With r²SCAN+SOC, we obtain for valence-band holes in rhombohedral BiSb3Te6 [R-3m] (remark: The undoped crystal's own electrons and holes change the coefficient by 10 μV/K or more up to 10¹⁸ per cm³ at 300 K, up to 10¹⁹ at 600 K and up to 10²⁰ at 900 K, and the second set's often at heavier doping and lower temperature too. Those values hang on the gap, and on giving electrons and holes the same relaxation time. r2SCAN usually makes a gap too narrow. HSE06 gives these bands a gap of 0.14 eV) a Seebeck coefficient at 600 K (doping 1e+21 per cm³) of 60 μV/K.

With HSE06+SOC, we obtain for TiMo2Se4S2 [P3m1] a undoped Seebeck coefficient (600 K) of 0 μV/K.

Calculations on amorphous As14Se52Te34 with r²SCAN+rVV10 yield a formation energy of 0.050 eV/atom.

With HSE06+SOC, we obtain for valence-band holes in orthorhombic La2SnO2S3 [Pnma] a highest power factor over relaxation time (300 K) of 6.8 ×10¹⁰ W/(m K² s), a highest power factor over relaxation time (600 K) of 17 ×10¹⁰ W/(m K² s) and a highest power factor over relaxation time (900 K) of 23 ×10¹⁰ W/(m K² s).

With r²SCAN+rVV10, we obtain for 197Au Mössbauer spectroscopy of orthorhombic K5AuO2 [Cmcm] a quadrupole splitting (Au) of 0.32 mm/s, a field gradient Vzz (Au) of 2.90 ×10²¹ V/m² and a field gradient's asymmetry (Au) of 0.53.

With r²SCAN+SOC, we obtain for Zr3CoIr [C2/m] an orbital moments (spins along b, Co) of 0.018 μB, an orbital moments (spins along [0.95 0 1], Co) of 0.023 μB and an orbital moments (spins along [0.95 0 1], Ir) of 0.004 μB.

Calculations on holes in In2P2O7 [P21/c] with HSE06+SOC (remark: The holes are so heavy that they may hop rather than move in bands, which the calculation assumes) yield a highest power factor over relaxation time (600 K) of 11 ×10¹⁰ W/(m K² s) and a highest power factor over relaxation time (900 K) of 13 ×10¹⁰ W/(m K² s).

Calculations on Cd at the Ag position (Cd_{Ag}) in orthorhombic Ag2SO4 (in the growth that favours it most) with r²SCAN with HSE06 band edges (remark: further charges may be stable) yield a formation energy with Fermi level at valence band top (charge +1) of -0.41 eV.

Calculations on tetragonal VCr3Ir4 [I4/mmm] with r²SCAN yield a quadrupole coupling size (Ir) of 201 MHz and a highest NQR line (Ir) of 101 MHz.

Calculations on tetragonal CaHf2Pt2 [I4/mmm] with r²SCAN yield a quadrupole coupling size (Hf) of 1672 MHz, a highest NQR line (Hf) of 358 MHz, a field gradient Vzz (Pt) of -19.8 ×10²¹ V/m² and a field gradient's asymmetry (Pt) of 0.00.

With r²SCAN, we obtain for NiAuZn6 [C2/m] a quadrupole coupling size (Au) of 103 MHz and a highest NQR line (Au) of 57.4 MHz.

With r²SCAN, we obtain for BaRuIrO6 [P312] a rms displacement along one axis at 298 K (Ba) of 0.100 Å, a rms displacement along one axis at 298 K (Ru) of 0.075 Å, a rms displacement along one axis at 298 K (Ir) of 0.074 Å and a rms displacement along one axis at 298 K (O) of 0.100 Å.

Calculations on rhombohedral Ba2MgIr [R3m] with r²SCAN+rVV10 yield a plasma frequency of 1.10 eV, a rms Fermi velocity of 1.95 ×10⁵ m/s, a resistivity times mean free path of 92.6 ×10⁻¹⁶ Ω m², a lowest plasma frequency of 0.27 eV, a highest plasma frequency of 1.33 eV and a resistivity times mean free path along best axis of 63.6 ×10⁻¹⁶ Ω m².

With r²SCAN, we obtain for monoclinic La3AuO6 [P2/m] (at 300 K) a frequency below which heat is carried in 100 nm grains (50%) of 87 cm-1 and a frequency below which heat is carried in 100 nm grains (90%) of 421 cm-1.

With r²SCAN+U+rVV10, we obtain for monoclinic CuOsBr6 [C2/m] a field gradient Vzz (Os) of 17.2 ×10²¹ V/m² and a field gradient's asymmetry (Os) of 0.15.

Calculations on Ca on Zr's site in Ca2Zr3O8 [C2/m] (site 2a at 0 0 0, in the growth that favours it most) with r²SCAN with HSE06 band edges (remark: further charges may be stable) yield a formation energy with Fermi level in mid gap of 0.81 eV.

Calculations on CoCrSe4 [C2/m] with r²SCAN+SOC yield a magnetic anisotropy constant of 0.078 MJ/m³ and a magnetic anisotropy energy of 0.056 meV per magnetic atom.

With r²SCAN, we obtain for CsYb2F7 [Cmmm] a volume of 17 Å³/atom.

With r²SCAN+SOC, we obtain for MoCrPd6 [P4/mmm] a magnetic anisotropy constant of -0.13 MJ/m³ and a magnetic anisotropy energy of -0.096 meV per magnetic atom.

With r²SCAN, we obtain for monoclinic LaMg3Ir [P2_1/m] a field gradient's asymmetry (La) of 0.48, a field gradient Vzz (Ir) of 32.6 ×10²¹ V/m² and a field gradient's asymmetry (Ir) of 0.69.

With HSE, we obtain for tetragonal MgCoFeO4 [P4_122] a theoretical least direct gap of 3.48 eV.

With r²SCAN+SOC, we obtain for tetragonal MgCoSn [P4/nmm] an orbital moments (spins along [1 −1 0], Co) of 0.087 μB and an orbital moments (spins along [110], Co) of 0.065 μB.

With r²SCAN, we obtain for orthorhombic La2IrAgGe4 [Amm2] a field gradient Vzz (Ir) of 2.56 ×10²¹ V/m², a field gradient's asymmetry (Ir) of 0.68, a quadrupole coupling size (Ir) of 50.6 MHz, a highest NQR line (Ir) of 27.2 MHz and a field gradient Vzz (Ag) of -2.62 ×10²¹ V/m².

With HSE06+SOC, we obtain for the In0.4375Al0.5Ga0.0625As0.1875P0.0625Sb0.75/In0.25Al0.25Ga0.5P0.25Sb0.75 heterojunction on GaSb(110) an electron barrier from the first layer into the second of -0.241 eV and a theoretical first layer's gap of 1.036 eV.